[r²SCAN] Mg4SnTe4Se (No. 8): V/N = 33.9 Å3/atom
[PBEsol] ScV2In4 (I4/mmm), at 8 GPa: V/N = 17.9 Å3/atom
[PBEsol] Pb2SnSTe2 (No. 139), under an applied pressure of 4.5 GPa: V/N = 28.1 Å3/atom
[PBEsol] FeNiSn (No. 216): V/N = 15.9 Å3/atom